Computed values

At the r2SCAN+D3(BJ) level, Ga2LuYTe6 (space group Cm) shows an electron effective mass m* of 0.27 mₑ.

According to TASK, AlB4N5 (space group Imm2) has an electron effective mass m* of 0.38 mₑ.

At the TPSS level, Al4N3P (space group Pm) shows an electron effective mass m* of 0.25 mₑ.

According to r2SCAN meta-GGA, ordered CuBS1.5Se0.5 (space group C2) has an electron effective mass m* of 0.44 mₑ.

According to DFT (PBEsol), BaSiSe3 (space group C2/m) (remark: doubtful) has an electron effective mass m* of 0.70 mₑ.

At the DFT (PBEsol) level, Al2InP2As (space group P3m1) shows an electron effective mass m* of 0.34 mₑ.

According to r2SCAN+D3(BJ), Ga3In3S3Te2Se (space group P31m) has an electron effective mass m* of 0.19 mₑ.

At the DFT-LDA level, ordered W0.5Mo0.5Te0.75S0.75Se0.5 (space group Pm) shows an electron effective mass m* of 0.65 mₑ.

At the HISS level, Sr2TiGeO6 (space group Fm-3m) (remark: doubtful) shows an electron effective mass m* of 1.46 mₑ.

According to MS1, Na3Ca3AsSb2 (space group P-62m) has an electron effective mass m* of 0.51 mₑ.

According to mBJ, HfSc2MgO6 (space group R-3) has an electron effective mass m* of 3.47 mₑ.

According to DFT (PBEsol), ordered Sc0.5Ga0.5N (space group R-3m) has an electron effective mass m* of 0.34 mₑ.

According to HSE06 hybrid DFT, Al6P3As2Sb (space group P3m1) has an electron effective mass m* of 0.36 mₑ.

At the TASK level, RbSnH (space group P21/m) shows an electron effective mass m* of 0.22 mₑ.

According to rVV10, SiSbSe3 (space group R-3) (remark: doubtful: the gap is so narrow that the bands may be inverted) has an electron effective mass m* of 0.11 mₑ.

At the LDA+SOC level, ordered SrSe0.25Te0.25S0.5 (space group Cmmm) (remark: doubtful) shows an electron effective mass m* of 0.34 mₑ.